At the r2SCAN meta-GGA level, Bi5In2O12 (space group C2/m) shows a ρ<sub>calc</sub> of 8.85 g/cm^3, an energy relative to competing phases of 83 meV atom⁻¹, a cohesive energy per atom of 3.89 eV atom⁻¹ and an electronic density of states at the Fermi level N(E<sub>F</sub>) of 0.32 per eV per atom. At the r2SCAN meta-GGA level, the (10-17) surface of ScMoC2 (space group R-3m) (remark: perhaps lowered by a distortion) shows a surface energy of 1.95 J m⁻².